Relaxed structures from a DFT study of Mg on Si's site at the perfect screw dislocation in SiC (F-43m)

They can include metastable forms and reference structures, such as a clean host or a free molecule. Learned potentials proposed many of the starting structures, and made any amorphous part.

The defect in the dipole's cell (C288MgSi287, net moment 2 μB), relaxed in r2SCAN:
576
Lattice="16.3671 -15.1168 1.5399 15.8743 15.1168 -1.5401 0 0 12.3218" pbc="T T T"
Si 23.164 7.871 -0.743
C 10.637 7.19 -0.569
C 21.378 7.275 -0.583
Si 10.642 5.307 -0.521
Si 12.421 7.83 -0.473
Si 19.554 10.425 -0.458
C 14.237 4.709 -0.384
C 19.589 4.756 -0.434
Si 16.014 5.355 -0.376
C 16.006 7.244 -0.39
Si 17.787 7.889 -0.437
C 12.417 9.717 -0.435
C 17.772 9.78 -0.396
Si 14.189 10.367 -0.363
Si 14.264 2.823 -0.274
C 14.171 12.254 -0.249
Si 15.935 12.911 -0.219
C 10.924 -0.391 0.05
Si 31.34 0.31 0.023
Si 23.1 0.417 -0.031
C 15.88 14.797 -0.025
Si 4.424 0.37 0.069
C 19.77 -2.812 0.311
Si 10.88 -2.279 0.297
C 4.373 2.25 0.299
Si 27.686 2.783 0.326
Si 21.544 -2.159 0.369
C 25.906 2.118 0.415
C 9.131 -2.99 0.525
Si 6.147 2.869 0.504
Si 9.099 -4.817 0.603
C 6.14 4.755 0.583
C 23.396 -5.345 0.668
Si 24.067 5.346 0.696
C 24.075 7.232 0.741
C 7.29 -5.362 0.843
Si 7.935 5.341 0.815
C 7.937 7.23 0.77
Si 25.182 -4.743 0.911
C 22.266 4.782 0.923
Si 9.733 7.828 0.925
C 25.163 -2.818 0.991
Si 22.26 2.922 0.998
Si 20.472 7.905 0.988
C 20.463 9.797 1.036
Si 5.424 -2.136 1.146
C 8.272 -0.461 1.123
C 9.804 2.145 1.075
C 11.55 4.685 1.066
Si 13.33 5.327 1.129
Si 18.69 5.38 1.111
C 13.317 7.215 1.09
C 18.689 7.268 1.086
Si 15.094 7.862 1.125
Si 11.513 10.343 1.089
C 3.651 -2.799 1.203
Si 26.951 -2.251 1.215
C 20.496 2.247 1.214
Si 11.576 2.797 1.177
C 16.914 4.731 1.173
C 15.087 9.749 1.168
Si 16.864 10.395 1.17
C 15.166 2.193 1.306
Si 16.933 2.845 1.281
C 16.836 12.283 1.285
C 26.85 -0.374 1.459
C 18.753 -0.297 1.535
Si 9.949 0.267 1.463
Si 15.227 0.307 1.511
Si 28.651 0.284 1.549
Si 20.487 0.357 1.451
C 13.475 -0.351 1.558
C 5.318 -0.256 1.578
Si 1.752 0.34 1.551
Si 13.52 -2.236 1.748
C 15.409 -12.92 1.75
Si 17.175 -12.265 1.773
C 17.084 -2.835 1.768
Si 18.85 -2.179 1.785
C 28.6 2.164 1.812
Si 3.474 2.875 1.841
C 17.153 -10.379 1.88
Si 13.575 -9.794 1.917
Si 18.928 -9.733 1.942
Si 15.345 -7.258 1.92
C 15.336 -5.371 1.883
Si 17.111 -4.721 1.882
C 11.757 -2.888 1.853
C 11.793 -10.441 1.983
C 13.567 -7.906 1.956
C 18.921 -7.846 1.968
C 20.703 -5.318 2.017
Si 11.767 -4.772 1.959
Si 8.183 -2.249 2.011
Si 9.991 -7.286 2.123
Si 20.703 -7.208 2.065
C 9.99 -5.407 2.123
Si 22.495 -4.695 2.146
C 22.504 -2.793 2.052
Si 6.998 0.445 2.107
C 7.051 2.308 2.097
Si 24.98 2.804 2.098
C 24.983 4.695 2.164
Si 23.166 7.879 2.332
Si 6.381 -4.696 2.446
C 8.854 4.698 2.429
C 26.101 -5.408 2.467
C 6.387 -2.794 2.541
Si 23.118 0.444 2.486
C 23.175 2.308 2.496
Si 8.858 2.805 2.495
Si 21.369 5.392 2.503
C 10.627 7.207 2.51
C 21.376 7.276 2.491
Si 24.299 -2.248 2.58
C 19.589 4.757 2.641
Si 10.641 5.316 2.561
C 16.004 7.236 2.65
Si 12.411 7.836 2.611
Si 17.785 7.886 2.638
C 12.406 9.724 2.644
Si 19.551 10.418 2.621
C 27.872 -2.888 2.738
C 14.231 4.702 2.697
Si 16.008 5.348 2.699
C 17.769 9.773 2.684
Si 14.181 10.369 2.711
Si 2.728 -2.177 2.809
Si 29.636 -2.235 2.844
C 12.481 2.16 2.782
C 17.835 2.219 2.839
Si 14.255 2.814 2.809
Si 19.6 2.872 2.751
C 14.161 12.257 2.829
Si 15.929 12.91 2.862
C 21.439 -0.257 3.016
C 29.592 -0.35 3.036
Si 12.535 0.279 3.046
Si 17.875 0.333 3.043
C 10.732 -0.376 3.135
C 2.629 -0.294 3.058
C 16.128 -0.323 3.079
Si 26.066 0.267 3.13
Si 31.345 0.308 3.082
Si 4.365 0.359 3.142
C 15.866 14.796 3.059
C 18.075 -12.891 3.291
Si 14.5 -12.3 3.324
C 14.421 -2.867 3.304
Si 16.183 -2.209 3.273
C 14.477 -10.412 3.433
Si 16.253 -9.762 3.429
C 18.015 -5.338 3.45
Si 14.441 -4.751 3.416
C 19.77 -2.801 3.391
Si 10.836 -2.252 3.377
Si 21.541 -2.137 3.448
C 4.369 2.249 3.38
Si 27.695 2.797 3.416
C 19.825 -10.358 3.489
C 16.244 -7.874 3.462
Si 12.672 -7.285 3.514
Si 18.023 -7.227 3.491
C 12.668 -5.401 3.485
Si 19.795 -4.693 3.512
C 24.39 -0.461 3.471
C 25.926 2.145 3.518
Si 10.895 -9.807 3.57
Si 21.604 -9.727 3.628
C 10.894 -7.925 3.618
C 21.6 -7.845 3.636
C 9.048 -2.82 3.6
Si 6.133 2.922 3.595
C 23.4 -5.362 3.747
Si 9.069 -4.743 3.679
C 6.133 4.782 3.67
Si 23.391 -7.247 3.794
Si 24.061 5.34 3.775
C 7.927 7.232 3.847
C 24.068 7.229 3.817
C 7.284 -5.345 3.923
Si 7.934 5.345 3.896
Si 25.21 -4.818 3.986
C 22.267 4.755 4.009
Si 9.716 7.827 4.018
C 25.245 -2.99 4.065
Si 22.269 2.868 4.089
C 11.541 4.674 4.146
C 18.706 7.264 4.148
Si 20.479 7.905 4.063
C 20.459 9.791 4.117
Si 5.424 -2.159 4.224
C 9.783 2.116 4.178
C 16.919 4.715 4.237
Si 13.324 5.322 4.211
Si 18.692 5.377 4.189
C 13.308 7.21 4.165
Si 15.083 7.858 4.182
C 15.086 9.746 4.243
Si 11.507 10.338 4.18
Si 16.867 10.395 4.25
C 3.65 -2.812 4.281
Si 26.993 -2.28 4.292
C 20.496 2.248 4.295
Si 11.564 2.78 4.266
C 15.163 2.189 4.384
Si 16.932 2.832 4.359
C 16.839 12.284 4.363
C 27.042 -0.392 4.543
Si 20.544 0.368 4.524
C 13.472 -0.356 4.606
C 5.258 -0.293 4.634
C 18.782 -0.288 4.612
Si 1.749 0.338 4.642
Si 15.221 0.302 4.574
Si 28.735 0.28 4.628
Si 6.978 0.416 4.623
Si 9.901 0.241 4.721
C 15.409 -12.923 4.827
Si 13.516 -2.241 4.816
Si 17.176 -12.268 4.851
C 11.752 -2.896 4.91
C 17.087 -2.831 4.852
Si 18.854 -2.172 4.867
C 28.62 2.163 4.891
Si 3.472 2.874 4.925
C 17.153 -10.382 4.959
Si 13.578 -9.789 5
Si 18.928 -9.736 5.021
C 13.57 -7.903 5.039
C 18.921 -7.85 5.047
Si 15.347 -7.255 5.003
C 15.338 -5.369 4.967
Si 11.764 -4.778 5.027
Si 17.113 -4.719 4.965
C 11.799 -10.433 5.068
Si 20.702 -7.216 5.143
C 20.698 -5.329 5.095
C 22.486 -2.822 5.111
C 24.383 -0.471 5.145
Si 9.986 -7.289 5.185
C 9.985 -5.409 5.171
Si 22.485 -4.711 5.218
C 7.038 2.237 5.155
Si 24.96 2.799 5.18
C 24.971 4.693 5.245
Si 8.177 -2.301 5.267
Si 23.159 7.87 5.415
Si 6.372 -4.709 5.534
Si 24.293 -2.301 5.484
C 8.838 4.686 5.506
C 26.095 -5.408 5.576
C 6.37 -2.822 5.642
C 8.263 -0.472 5.607
C 23.164 2.241 5.599
Si 8.834 2.793 5.573
Si 10.63 5.302 5.641
Si 21.363 5.395 5.575
C 10.599 7.187 5.57
C 16.117 7.162 5.551
C 21.368 7.275 5.572
C 19.584 4.758 5.723
Si 12.383 7.814 5.694
Si 17.817 7.89 5.713
C 12.407 9.713 5.721
Si 19.56 10.426 5.702
C 27.866 -2.894 5.84
Si 19.595 2.873 5.829
C 14.23 4.703 5.777
Si 16.011 5.323 5.781
C 17.777 9.78 5.764
Si 14.17 10.37 5.773
Si 2.735 -2.171 5.888
Si 29.625 -2.234 5.927
C 12.496 2.159 5.862
C 17.829 2.221 5.922
Si 14.259 2.818 5.89
C 14.168 12.272 5.906
Si 15.939 12.914 5.94
Si 26.02 0.242 6.032
C 29.591 -0.35 6.149
C 2.659 -0.287 6.143
C 21.38 -0.291 6.12
Si 12.617 0.276 6.124
Si 17.871 0.336 6.114
Si 23.1 0.418 6.131
C 15.88 14.799 6.135
C 10.923 -0.395 6.21
C 16.114 -0.321 6.156
Si 31.342 0.308 6.18
Si 4.422 0.368 6.23
C 18.072 -12.892 6.373
Si 14.509 -12.295 6.404
C 14.411 -2.862 6.384
Si 16.177 -2.207 6.352
C 14.482 -10.41 6.514
Si 16.256 -9.761 6.509
C 16.246 -7.875 6.542
C 18.015 -5.342 6.53
Si 14.435 -4.748 6.496
C 19.77 -2.812 6.473
Si 10.879 -2.282 6.458
Si 21.543 -2.159 6.53
C 4.371 2.248 6.46
Si 27.685 2.782 6.486
C 19.824 -10.357 6.571
Si 12.667 -7.281 6.595
Si 18.023 -7.228 6.571
C 12.659 -5.395 6.565
Si 19.795 -4.699 6.592
C 25.906 2.117 6.575
Si 10.888 -9.804 6.65
Si 21.603 -9.72 6.719
C 10.883 -7.913 6.698
C 21.602 -7.838 6.722
C 9.13 -2.992 6.685
Si 6.144 2.867 6.665
C 6.137 4.753 6.744
C 23.397 -5.346 6.829
Si 9.098 -4.819 6.763
Si 23.395 -7.239 6.878
Si 24.064 5.346 6.857
C 7.93 7.227 6.932
C 24.07 7.232 6.901
C 7.288 -5.363 7.003
Si 7.931 5.338 6.976
Si 25.182 -4.745 7.071
C 22.262 4.784 7.084
Si 9.725 7.824 7.086
C 25.164 -2.82 7.152
C 9.796 2.133 7.236
Si 22.257 2.924 7.159
C 11.528 4.658 7.225
C 13.133 7.155 7.225
C 18.69 7.27 7.25
Si 20.472 7.906 7.152
C 20.466 9.798 7.197
Si 5.427 -2.136 7.306
C 8.269 -0.466 7.283
Si 11.565 2.784 7.338
C 16.912 4.733 7.335
Si 13.303 5.328 7.287
Si 18.687 5.383 7.273
Mg 15.08 7.847 7.292
C 15.092 9.994 7.334
Si 11.514 10.342 7.252
Si 16.896 10.419 7.336
C 3.654 -2.798 7.363
Si 26.952 -2.251 7.375
C 20.493 2.25 7.375
Si 16.931 2.846 7.445
C 16.852 12.313 7.448
C 15.165 2.193 7.467
C 26.85 -0.375 7.619
Si 9.945 0.261 7.624
Si 20.486 0.359 7.612
C 13.474 -0.352 7.718
C 5.318 -0.256 7.739
C 18.752 -0.295 7.696
Si 1.754 0.342 7.712
Si 15.225 0.307 7.673
Si 28.651 0.282 7.708
C 15.409 -12.922 7.91
Si 17.175 -12.266 7.934
C 17.083 -2.835 7.93
Si 13.52 -2.236 7.909
Si 18.849 -2.178 7.946
C 17.153 -10.38 8.04
C 15.336 -5.371 8.044
Si 17.111 -4.721 8.043
C 11.756 -2.889 8.014
C 28.6 2.163 7.972
Si 3.474 2.876 8.003
C 11.793 -10.442 8.143
Si 13.575 -9.794 8.078
Si 18.928 -9.734 8.102
C 13.567 -7.906 8.117
C 18.922 -7.847 8.129
Si 15.345 -7.258 8.081
Si 11.766 -4.773 8.12
Si 20.705 -7.208 8.226
C 20.704 -5.318 8.178
C 22.505 -2.794 8.213
Si 8.183 -2.251 8.171
Si 9.988 -7.286 8.284
C 9.988 -5.407 8.284
Si 22.496 -4.696 8.308
Si 6.998 0.444 8.268
C 7.049 2.307 8.258
Si 24.98 2.804 8.259
C 24.981 4.695 8.324
Si 23.162 7.879 8.496
C 26.101 -5.41 8.628
Si 6.383 -4.695 8.607
Si 23.118 0.444 8.647
C 8.849 4.694 8.59
C 6.388 -2.794 8.701
Si 24.3 -2.25 8.742
C 23.174 2.308 8.657
Si 8.856 2.803 8.655
Si 10.636 5.313 8.721
Si 21.365 5.394 8.666
C 10.604 7.204 8.685
C 21.372 7.278 8.658
C 19.585 4.761 8.806
Si 12.4 7.827 8.762
Si 17.797 7.881 8.827
C 12.408 9.724 8.807
C 17.78 9.779 8.849
Si 19.558 10.422 8.785
C 27.873 -2.888 8.899
C 12.481 2.159 8.942
Si 19.597 2.876 8.913
C 14.232 4.709 8.854
Si 16.019 5.359 8.878
Si 14.173 10.397 8.901
Si 2.744 -2.163 8.971
Si 29.633 -2.229 9.009
C 17.832 2.222 9.003
Si 14.255 2.821 8.968
C 16.107 7.197 8.974
C 14.155 12.287 9.006
Si 15.931 12.921 9.028
C 2.635 -0.284 9.22
C 16.128 -0.322 9.24
C 21.439 -0.257 9.176
C 29.592 -0.344 9.197
Si 12.535 0.28 9.207
Si 17.874 0.337 9.204
Si 31.345 0.31 9.243
C 15.867 14.805 9.222
C 10.732 -0.376 9.296
Si 26.067 0.267 9.291
Si 4.37 0.365 9.304
Si 16.183 -2.207 9.434
C 18.075 -12.89 9.452
Si 14.5 -12.3 9.484
C 14.421 -2.866 9.465
Si 10.836 -2.252 9.538
C 4.371 2.253 9.541
C 14.477 -10.412 9.594
Si 16.253 -9.762 9.589
C 16.244 -7.874 9.622
C 12.668 -5.401 9.646
C 18.015 -5.338 9.61
Si 14.44 -4.751 9.576
C 19.77 -2.801 9.551
Si 21.542 -2.138 9.608
C 24.391 -0.462 9.631
Si 27.696 2.797 9.577
C 19.824 -10.358 9.65
Si 10.894 -9.807 9.73
Si 12.671 -7.285 9.675
Si 18.023 -7.227 9.652
Si 19.795 -4.693 9.672
C 25.925 2.145 9.678
Si 21.604 -9.726 9.79
C 10.892 -7.925 9.778
C 21.601 -7.846 9.799
Si 9.069 -4.743 9.841
C 9.048 -2.82 9.762
Si 6.135 2.925 9.756
C 6.134 4.784 9.832
C 23.401 -5.364 9.91
Si 24.06 5.34 9.936
Si 23.392 -7.248 9.958
C 7.929 7.232 10.019
C 24.069 7.229 9.978
C 7.284 -5.345 10.085
Si 25.213 -4.82 10.149
Si 7.936 5.346 10.059
C 25.246 -2.991 10.228
Si 22.269 2.869 10.249
C 22.267 4.755 10.17
Si 9.722 7.828 10.192
Si 20.479 7.906 10.239
C 9.785 2.117 10.339
C 11.545 4.676 10.306
C 13.322 7.214 10.324
C 18.717 7.27 10.345
C 20.462 9.793 10.282
Si 11.511 10.339 10.345
C 3.656 -2.807 10.443
Si 5.429 -2.156 10.386
Si 11.566 2.783 10.425
C 16.92 4.717 10.427
Si 13.33 5.327 10.367
Si 18.689 5.382 10.358
Si 15.114 7.855 10.373
C 15.091 9.752 10.41
Si 16.868 10.4 10.41
Si 26.995 -2.281 10.456
C 15.165 2.193 10.544
C 20.496 2.248 10.455
Si 16.934 2.841 10.526
C 16.841 12.289 10.524
C 27.043 -0.392 10.704
Si 15.222 0.306 10.734
Si 20.543 0.368 10.685
C 13.472 -0.354 10.767
C 5.262 -0.289 10.796
C 18.782 -0.288 10.772
Si 1.751 0.344 10.804
Si 28.736 0.282 10.793
Si 6.982 0.419 10.785
Si 9.903 0.243 10.882
C 15.41 -12.921 10.988
Si 17.176 -12.266 11.012
C 17.087 -2.831 11.013
Si 13.516 -2.239 10.978
Si 18.854 -2.171 11.027
C 17.153 -10.381 11.12
C 15.338 -5.369 11.127
Si 17.113 -4.718 11.125
C 11.752 -2.895 11.071
C 28.619 2.165 11.052
Si 3.473 2.877 11.087
C 11.799 -10.432 11.228
Si 13.578 -9.789 11.161
Si 18.928 -9.735 11.182
C 13.569 -7.902 11.199
C 18.92 -7.85 11.209
Si 15.347 -7.255 11.163
Si 11.765 -4.777 11.188
Si 9.986 -7.289 11.346
Si 20.702 -7.215 11.304
C 9.985 -5.409 11.333
C 20.698 -5.329 11.255
C 22.486 -2.822 11.271
C 24.384 -0.471 11.306
C 7.042 2.241 11.316
Si 24.961 2.799 11.341
Si 22.485 -4.711 11.379
Si 8.178 -2.299 11.429
C 24.972 4.693 11.406
Si 24.293 -2.301 11.645
C 26.098 -5.407 11.742
Si 6.373 -4.707 11.696
Si 8.839 2.799 11.734
C 8.847 4.691 11.669
Si 21.366 5.395 11.738
C 6.372 -2.82 11.805
C 8.265 -0.47 11.769
C 23.165 2.24 11.759
C 27.868 -2.893 12.006
Si 2.736 -2.168 12.049
C 12.5 2.165 12.024
Si 19.597 2.872 11.991
Si 29.627 -2.226 12.109
C 17.832 2.217 12.086
Si 26.02 0.242 12.194
C 2.661 -0.285 12.304
C 16.114 -0.321 12.316
C 21.381 -0.292 12.28
C 29.588 -0.345 12.315
Si 12.619 0.28 12.285
Si 17.872 0.334 12.275
C 18.073 -12.888 12.534
C 14.411 -2.861 12.545
Si 16.177 -2.206 12.513
Si 14.508 -12.294 12.566
C 14.481 -10.409 12.674
C 19.825 -10.355 12.732
Si 16.255 -9.76 12.67
C 16.245 -7.874 12.703
Si 18.023 -7.228 12.732
C 12.66 -5.394 12.726
C 18.015 -5.341 12.691
Si 14.436 -4.748 12.657
Si 10.888 -9.804 12.811
Si 12.668 -7.281 12.756
Si 19.794 -4.699 12.752
Si 21.604 -9.718 12.88
C 10.884 -7.913 12.859
C 21.601 -7.837 12.884
Si 23.394 -7.238 13.042
